First-principles data

At the LAK ΔSCF on r2SCAN geometries level, a Ga atom (neighbours O at 1.84, 1.84, 1.86 and 1.88 Å; nearest metal Ga at 2.98 Å; 2.39 Å from the defect) at interstitial H (charge +1; as a hydroxyl; nearest metals Ga at 2.4 Å, Zn at 2.5 Å, Zn at 2.7 Å, Zn at 2.8 Å and Ga at 2.9 Å) in amorphous-phase InGaZnO<sub>4</sub> (remark: not checked against measurements; a learned potential made the glass; includes a lasting rearrangement of the glass; without the cell's charged background, about 0.2 eV higher per unit of positive charge) shows a Ga 2p XPS binding energy shift vs. the mean over Ga atoms in the defect-free film of 0.36 eV.